First-principles data

Crystal, Symmetry, System, Theory, Remark, Result, measured
molybdenum oxide MoO3, P63, +2.4% biaxial strain in the (10-10) plane, DFT-PBEsol, without LO-TO splitting, ω_max(Γ) 961 cm⁻¹, "unstrained MoO3 (Pnma): highest zone-centre phonon 996 cm⁻¹ (298 K, b_u Mo-O stretch, infrared)"
HfSnSSe3, P3m1, -, HSE06+D3, -, lattice parameter a 3.733 Å; unit-cell parameter c 12.53 Å; theoretical density 6.218 g/cm³; mean NN distance 2.637 Å; minimum first-shell coordination distance d_min of Sn 2.586 Å; maximum first-shell bond length around tin 2.673 Å, -
yttrium copper telluride Y2CuTe, R3m, -, DFT-PBEsol, -, bulk modulus K 65 GPa, -
intermetallic Hf2V3Co, R-3m, +1% uniaxial strain along [11-20], SevenNet-0 (machine-learned potential), -, volume 15.8 Å3/atom, -